{"compound": "bare Pnma-NiSi(010) (b < a, c)", "system": "reaction Hf(NEtMe)4 → HfC9H24N3* + C3H8N* (Hf(NEtMe)4 = tetrakis(ethylmethylamido)hafnium), surface cell area 2.26 nm²", "method": "r2SCAN+rVV10", "remark": "the slab has a lower form", "Bader atomic charge of the Ni atom taking part in the reaction, at the transition state [e]": -0.73, "Bader atomic charge of the Hf atom taking part in the reaction, at the transition state [e]": 2.26}
{"compound": "bare NiAl(110) surface", "system": "reaction Hf(NMe2)4 → Hf(NMe2)3* + NMe2* (Hf(NMe2)4 = tetrakis(dimethylamido)hafnium) at a full inhibitor layer of butanethiol (bound by BuSH → C4H9S* + ½ H2; 6.5 per nm²), less one molecule per cell,, surface cell area 0.92 nm²", "method": "r2SCAN+rVV10", "remark": "a surface atom is drawn up, over an unknown barrier; an inhibitor lifts off the surface, over an unknown barrier; an unconfirmed saddle; includes a rearrangement of the surface; the inhibitors move aside, over an unknown barrier; the reference layer relaxed to a lower form", "Bader atomic charge of the Ni atom taking part in the reaction, at the transition state [e]": 0.35, "Bader atomic charge of the Hf atom taking part in the reaction, at the transition state [e]": 2.33, "Bader atomic charge of the N atom taking part in the reaction, at the transition state [e]": -1.18}